Formula & Space group & System & Theory & Remark & Work function [eV] \\
\hline
Al5 Co4 Nb1 & P4/mmm, no. 123 & (110) surface plane, 6.0-Å-thick slab & PBEsol & - & 4.72 \\
Co2 Sn4 Zn1 & R3̄m, no. 166 & (101̄1) surface plane, 10.8-Å-thick slab & HSE06 & - & 4.51 \\
CoPt2Ni3 & P-3m1 & (10-10) surface, 9.1 Å film & HSE06 & - & 4.73 \\
Ca2 Ga1 Pd2 & C2/c, no. 15 & (100) surface plane, 9.5-Å-thick slab & HSE06 & - & 3.13 \\
Mn1 Pt2 Zn8 & Immm, no. 71 & (010) surface plane, 7.0-Å-thick slab & r²SCAN & not the ground state & 4.37 \\
Au1 Y2 & Pnma, no. 62 & (001) surface plane, 13.3-Å-thick slab & HSE06 & - & 2.73 \\
Co4 Ga1 Sc5 & P4/mmm, no. 123 & (110) surface plane, 6.6-Å-thick slab & r²SCAN & - & 4.03 \\
Al6 Cu3 Rh1 & P3m1, no. 156 & (112̄0) surface plane, 8.3-Å-thick slab & SG4 & - & 4.58 \\
Pd1 Zn8 & I4/mmm, no. 139 & (100) surface plane, 8.1-Å-thick slab & HSE06 & - & 3.77 \\
titanium monosilicide & Cmmm, no. 65 & (100) surface plane, 12.6-Å-thick slab & HSEsol & - & 3.91 \\
In1 Pt2 Ti2 & P4/mbm, no. 127 & (100) surface plane, 3.7-Å-thick slab & r²SCAN+SOC & - & 4.32 \\
Mg2LaAs2 & - & (10-11) film, about 10 Å thick (on the ordered crystal's own axes), with Bi for the outermost As & HSE06 & - & 4.46 \\
Ba1 In3 Zn1 & I4mm, no. 107 & (100) surface plane, 4.7-Å-thick slab & HSE06 & - & 3.61 \\
Ag4 Ba1 Mg2 Zn1 & R3̄m, no. 166 & (112̄0) surface plane, 11.5-Å-thick slab & r²SCAN+SOC & - & 3.39 \\
Co1 Ta1 Te2 & P2₁/c, no. 14 & 2D form, 2-layer-thick film & rVV10 & - & 4.51 \\
Fe1 Pt2 Ta1 & I4/mmm, no. 139 & (100) surface plane, 3.8-Å-thick slab & v2-sregTM & - & 4.86 \\
Al2 Zr3 & P4₂/mnm, no. 136 & (100) surface plane, 7.6-Å-thick slab & vdW-DF2 & - & 3.95 \\
ZnIn2Se4 & - & Ga substituting for Zn in a sheet, 1 in 4 & PBEsol & doubtful & 5.34 \\
Ag5 Mg4 Zr1 & P4/mmm, no. 123 & (101) surface plane, 12.4-Å-thick slab & r²SCAN & - & 3.82 \\
In5 Ti1 Zr4 & P4/mmm, no. 123 & (110) surface plane, 8.7-Å-thick slab & r²SCAN & - & 3.93 \\
Ta2NbP & Cmcm & (010) surface, 14.4 Å film & r²SCAN & - & 4.43 \\
Ag4 Zr1 & I4/m, no. 87 & (110) surface plane, 4.6-Å-thick slab & PBEsol & - & 4.45 \\
Al1 Zn1 Zr2 & Amm2, no. 38 & (010) surface plane, 10.1-Å-thick slab & PBEsol & - & 3.39 \\
Ag2 Pd1 Y3 & P4/mmm, no. 123 & (110) surface plane, 7.5-Å-thick slab & optB88-vdW & - & 3.50 \\
N1 Ta1 V2 & C2/m, no. 12 & (001) surface plane, 11.2-Å-thick slab & PBEsol & - & 3.65 \\
Ca1 Ge2 Ni1 Ru1 & I4̄m2, no. 119 & (100) surface plane, 8.0-Å-thick slab & vdW-DF-C09 & - & 3.89 \\
Ga1 N1 Sr1 & P4/nmm, no. 129 & (100) surface plane, 9.4-Å-thick slab & HSE06 & doubtful: this k-mesh is coarse for a metal & 2.77 \\
Cu2 Ga1 Hf2 & P4/mbm, no. 127 & (101) surface plane, 13.2-Å-thick slab & r²SCAN+SOC & - & 3.68 \\
Cu2 Nb1 Zr3 & P4/mmm, no. 123 & (101) surface plane, 9.3-Å-thick slab & PBEsol & - & 3.76 \\
Al1 Co4 Ga3 & P4/mmm, no. 123 & (110) surface plane, 8.0-Å-thick slab & HSE06 & - & 4.77 \\
Al1 Cu1 Ti1 & P6̄m2, no. 187 & (112̄0) surface plane, 8.4-Å-thick slab & vdW-DF-C09 & - & 4.24 \\
Au2 Rh1 Sc1 & I4/mmm, no. 139 & (100) surface plane, 9.7-Å-thick slab & HSE06 & - & 4.31 \\